With DD-RSH-CAM with spin-orbit coupling, we obtain for Y4Ra3O9 (space group R32) a theoretical band gap of 5.57 eV. With HSE06, we obtain for Bi3W2AsO12 (space group P1) a theoretical band gap of 3.40 eV. Calculations on Mg2Cu3SbO6 (space group R-3c) with DD-RSH-CAM with spin-orbit coupling yield a theoretical band gap of 3.47 eV. Calculations on Ba2Si5N8 (space group Pmn21) with an optimally tuned hybrid with spin-orbit coupling yield a theoretical band gap of 4.67 eV. Measurements on it find an optical gap of 4.0 eV (reflection spectrum). Calculations on Sb2OSe2 (space group C2/m) with HSE06+D3 yield a theoretical band gap of 1.25 eV. With DD-RSH-CAM with spin-orbit coupling, we obtain for ZnCu2SiTe3S (space group P1) a theoretical band gap of 1.57 eV. With HSE06, we obtain for ZnMnSnO4 (space group P4122) a theoretical band gap of 1.84 eV. Calculations on ZnNa2O2 (space group P21/c) with HSE06 yield a theoretical band gap of 3.09 eV. With r2SCAN, we obtain for Pb3Sc5 (space group P63/mcm) a theoretical band gap of 0.00 eV. With r2SCAN, we obtain for Pd8Fe3 (space group C2/m) a theoretical band gap of 0.00 eV. With HSE06, we obtain for HgLi2SiTe4 (space group I-42m) a theoretical band gap of 1.57 eV. With r2SCAN, we obtain for In4Mg4Ca3 (space group Immm) a theoretical band gap of 0.00 eV. Calculations on aluminum telluride (space group Cc) with r2SCAN yield a theoretical band gap of 1.78 eV. As measured, Al2Te3 (phase not stated) has a band gap of 2.5 eV. Calculations on Pd3Ru3Ta2 (space group Pmmm) with r2SCAN yield a theoretical band gap of 0.00 eV. Calculations on Y2CSe (space group R-3m) with HSE06 yield a theoretical band gap of 0.37 eV. With r2SCAN, we obtain for ZrSrNaSbO6 (space group F-43m) a theoretical band gap of 4.34 eV.